DFT results

Task: estimate the PBEsol+DMFT result for GaPdTa6 (Pm-3).
Answer: max. long-lived d moment (PM state) 0.043 Bohr magnetons, largest instantaneous d-shell magnetic moment 0.911 Bohr magnetons and quasiparticle mass enhancement 1/Z 1.004

Task: estimate the PBEsol+DMFT result for Ni2ZrSi2 (I4/mmm).
Answer: max. long-lived d moment (PM state) 0.063 Bohr magnetons, largest instantaneous d-shell magnetic moment 0.966 Bohr magnetons and quasiparticle mass enhancement 1/Z 1.139

Task: estimate the PBEsol+DMFT result for Ca2Rh3Pt (R-3m).
Answer: max. long-lived d moment (PM state) 0.125 Bohr magnetons, largest instantaneous d-shell magnetic moment 1.167 Bohr magnetons and quasiparticle mass enhancement 1/Z 1.219

Task: estimate the PBEsol+DMFT result for RhO2 (R-3m).
Answer: max. long-lived d moment (PM state) 0.251 Bohr magnetons, largest instantaneous d-shell magnetic moment 1.365 Bohr magnetons and quasiparticle mass enhancement 1/Z 1.252

Q: What does PBEsol+DMFT give for Pd3PtFe2Re4 (P4mm)?
A: The max. long-lived d moment (PM state) is 1.531 Bohr magnetons and the largest instantaneous d-shell magnetic moment is 2.169 Bohr magnetons.

Q: What does PBEsol+DMFT give for Bi2RuKO6 (R3) (biaxially strained by -3.6% in the (0001) plane, cell otherwise fixed)?
A: The max. long-lived d moment (PM state) is 1.247 Bohr magnetons, the largest instantaneous d-shell magnetic moment is 1.918 Bohr magnetons and the quasiparticle mass enhancement 1/Z is 2.590.

Task: estimate the PBEsol+DMFT result for NbMoSi (Pnma).
Answer: max. long-lived d moment (PM state) 0.135 Bohr magnetons, largest instantaneous d-shell magnetic moment 1.728 Bohr magnetons and quasiparticle mass enhancement 1/Z 1.113

Q: What does PBEsol+DMFT give for NaPbCoH6 (F-43m)?
A: The max. long-lived d moment (PM state) is 0.017 Bohr magnetons and the largest instantaneous d-shell magnetic moment is 1.218 Bohr magnetons.